HSE06 run on ordered CaAuAs0.5Sb0.5 [P3m1] finished: density of states within about 0.2 eV of the Fermi energy = 0.029 states/eV per atom
PBEsol run on W3V2Ta [P4/mmm] finished: density of states within about 0.2 eV of the Fermi energy = 0.782 states/eV per atom, Hill-averaged shear modulus GH = 69.70 GPa, Young's modulus (Voigt–Reuss–Hill average) = 192.0 GPa, c11 = 379.9 GPa, c12 = 198.9 GPa, c13 = 201.6 GPa
PBEsol run on MoTa(1 0 0) slab [C2/m], slab thickness = 4.0 Å finished: density of states within about 0.2 eV of the Fermi energy = 1.256 states/eV per atom
PBEsol run on WMo2Si6 [Fmmm], (001) surface, 6.8 Å film finished: density of states within about 0.2 eV of the Fermi energy = 0.612 states/eV per atom
r2SCAN run on Ni2CoSi6(1 0 0) slab [C2/m], slab thickness = 5.7 Å (remark: doubtful) finished: density of states within about 0.2 eV of the Fermi energy = 0.449 states/eV per atom
HSE06 run on Ta2V2C3 [C2/m], (001) surface, 10.0 Å film finished: density of states within about 0.2 eV of the Fermi energy = 0.356 states/eV per atom
r2SCAN run on Cu2FeSc8(1 1 0) slab [C2/m], slab thickness = 13.4 Å finished: density of states within about 0.2 eV of the Fermi energy = 0.880 states/eV per atom
SG4 run on RuB(10-10) slab [P63/mmc], slab thickness = 12.3 Å finished: density of states within about 0.2 eV of the Fermi energy = 0.428 states/eV per atom